Computed values

Nb3TaW4 (Cmmm); r2SCAN; cell volume per atom 16.8 Å^3/atom
Ba2NbO6Sc (P4/mmm), biaxially strained by -3% in the (001) plane; PBEsol; lattice parameter along the a axis 3.970 Å; c-axis lattice parameter 8.429 Å; mass per unit volume 6.355 g/cm^3; mean NN distance 2.137 Å; minimum distance from Ba to its nearest neighbors 2.774 Å; first-shell Ba bond distance (max.) 3.021 Å
La4MgOS6 (P63mc), ε_[0001] = +1%, uniaxial; r2SCAN; cell volume per atom 22.6 Å^3/atom
Li2ClBr (R-3m), +2.25% shear strain between [1-100] and [0001]; PBE; static dielectric constant κ 17.6
LiBiTi2O6 (Pmm2), +2.4% uniaxial strain along [100]; PBE; lattice parameter along the a axis 3.809 Å; cell length b 7.527 Å; c-axis lattice parameter 4.795 Å; mass per unit volume 4.924 g/cm^3; mean NN distance 1.920 Å; minimum distance from Li to its nearest neighbors 2.002 Å
CaO6Ru2Sr (Amm2); PBEsol; cell volume per atom 11.3 Å^3/atom
silicon carbide (P63/mmc); r2SCAN; DOS within ~0.2 eV of E_F 0.091 states/eV per atom
indium monotelluride (R3m); PBE+D3(BJ); mass per unit volume 5.708 g/cm^3; mean NN distance 2.829 Å; lattice parameter along the a axis 4.332 Å; c-axis lattice parameter 26.04 Å; average distance from the Te site to its 3 nearest neighbors 2.863 Å [lab value: InTe (tetragonal, I4/mcm): density = 6.29 g/cm³]
Al2LaO6Y (R32), biaxially strained by +2% in the (0001) plane; PBE; calculated bandgap energy 4.45 eV
CSi3 (Pm); r2SCAN; DOS within ~0.4 eV of E_F 0.165 states/eV per atom
AsGa4N2P (Pm), biaxially strained by +0.8% in the (010) plane; PET-OMat-S (machine-learned potential); strain energy per atom 1.219 meV atom⁻¹; mean in-plane stress σ_∥ (positive = tensile) 1.407 GPa
AgPt2Zn (P4/mmm), biaxially strained by -2% in the (001) plane; rSCAN (remark: doubtful); DOS within ~0.2 eV of E_F 0.453 states/eV per atom; ⟨v_F⟩ 5.932 10⁵ m/s